DFT results

bare Ru(0001) surface relative to amorphous HfO₂ with 6.7 OH nm⁻², initial uptake of HfI4 after the inhibitor (dimethylamino)trimethylsilane (100 Pa; a full layer wherever it stays), precursor at 10 Pa; transition-state theory on optB88-vdW//r2SCAN+rVV10 (no better than guessing on published processes) (remark: r2SCAN+rVV10 missed its lab check on sticking probabilities; first steps on ideal surfaces, not a film's selectivity; one patch of a glass that a learned potential made; this approach missed its lab check on selectivity; uptake on HfO2 is rough; uptake on Ru(0001) is rough); orders of magnitude by which uptake on Ru(0001) is faster than on HfO₂ at 150 °C 4.5; orders of magnitude by which uptake on Ru(0001) is faster than on HfO₂ at 250 °C 4.0